DFT results

hexagonal Pd6AlSn2(10-10) (space group P-62m, no. 189), 18.2 Å thick film by SG4 (remark: doubtful: it includes the strain energy of another functional's geometry) → surface energy 1.5 J/m²
rhombohedral Po (space group R-3m, no. 166), neutral C interstitial (C_i), 32-site supercell, all Δμ = 0 relative to the elemental phases by TM (remark: doubtful: it includes the strain energy of another functional's geometry) → formation energy 4.9 eV
trigonal Sr3Fe2SnO9 (space group P-3, no. 147), neutral Sn antisite on the Fe site (Sn_Fe), 45 atoms/cell by DFT-r2SCAN → mean outward shift of the defect site's first shell of neighbours 0.083 Å, largest shift of a host atom 0.111 Å
tetragonal IrCoGe2(110) (space group P4/mmm, no. 123), 4.1 Å thick film by DFT-r2SCAN (remark: doubtful: it includes the strain energy of another functional's geometry) → surface energy 0.7 J/m²
monoclinic Sr2Pd2In3(001) (space group C2/m, no. 12), 13.9 Å thick film by DFT-PBEsol → surface energy 1.0 J/m²
rhombohedral Na2WO4 (space group R-3, no. 148) by DFT-r2SCAN → highest zone-centre vibration of the computed cell 951.9 cm⁻¹
monoclinic NbTeSeI2 (space group C2/m, no. 12) by rev-vdW-DF2 → calculated smallest direct gap 0.620 eV
monoclinic Mn2Zn5(110) (space group C2/c, no. 15), 8.6 Å thick film by DFT-PBEsol (remark: not the ground state) → net magnetic moment 0.9 μB per atom
monoclinic MoAl4 (space group Cm, no. 8), Bi at the Mo position (Bi_Mo) (11-fold site), sublattice concentration 1/6 by DFT-PBEsol → substitution energy 3.5 eV
Cd2Zn3HgS3Se3 (space group Cm) by DFT-PBEsol → onset of strong absorption (10 per μm) 2.330 eV, reflectance at 589 nm 25.44 %, refractive index at 589 nm 2.993, extinction coefficient at 589 nm 0.336, refractive index at 193 nm 1.937, extinction coefficient at 193 nm 1.842
tetragonal SrMg2Zn2(100) (space group I4/mmm, no. 139), 11.0 Å thick film by HSEsol → work function 3.3 eV
RhPt4, (110) film, ~9 Å slab cut parallel to the {210} planes of the cubic parent structure by PBEsol+SOC → work function 5.4 eV
orthorhombic Sn3Ge5C2(100) (space group Imm2, no. 44), 7.7 Å thick film by DFT-PBEsol → surface energy 0.7 J/m²
orthorhombic As5P (space group Aem2, no. 39), sheet, N = 2 layers by HSEsol (remark: doubtful) → ionization potential 4.6 eV
Y2BiO2 (space group I4/mmm), In substituting for Bi, 11.1% In by DFT-HSE06 (remark: doubtful) → density of states within about 0.4 eV of the Fermi level 0.123 states/eV per atom
MoReS4, neutral vacant Mo site (Vac_Mo) (site 1 of 2) in a sheet, 36 atoms/cell by r2SCAN+SOC (remark: doubtful: a missing or small moment may come from starting with too little spin, or none) → work function 5.1 eV
Ti2TaCo7Pt2 (space group P2/m), Rh substituting for Co (next to 8 Co, 2 Ta and 2 Ti), 1 in 14 by DFT-PBEsol (remark: doubtful: it relaxed to a cell whose proportions differ from the given one's by over 8%) → substitution energy -0.4 eV
tetragonal Zr4Ti7MnV4 (space group I4mm, no. 107) by MACE-MPA-0 (machine-learned potential) → bulk modulus 101 GPa
tetragonal PdNi2Si3 (space group P4mm, no. 99), Sb at the Si position (Sb_Si) (site 1 of 6), sublattice concentration 1/24 by DFT-r2SCAN → density of states within about 0.4 eV of the Fermi level 0.320 states/eV per atom
rhombohedral Ti2InN(11-20) (space group R-3m, no. 166), 6.1 Å thick film by PET-OMat-S (machine-learned potential) → surface energy 1.7 J/m²
monoclinic Ga2Al2AsSb3 (space group Pm, no. 6), Ge at the Ga position (Ge_Ga) (site 4 of 4), sublattice concentration 1/8 by MACE-MPA-0+D3(BJ) (machine-learned potential) → substitution energy 0.8 eV
KLiCu2Cl4 (space group I222), (001) surface, 4.0 Å film by mBEEF (remark: doubtful: the result may owe much to the strain of another method's geometry) → ionization potential 5.7 eV
Hf2TiC2 (space group C2/m), (010) surface, 9.2 Å film by r2SCAN+SOC → work function 3.7 eV
monoclinic CaAl2O4 (space group P21/m, no. 11), Ge at the O position (Ge_O) (site 2 of 4), sublattice concentration 1/32 by DFT-HSE06 (remark: doubtful: a label or description may not fit the structure that was computed) → mean distance from the doped site to its 4 nearest neighbours 2.336 Å